Calculated properties

At the LDA level, Ta₂Si₂CGe₃ (No. 35) (under 12 GPa) shows a density of states within about 0.4 eV of the Fermi level of 0.391 states/eV per atom.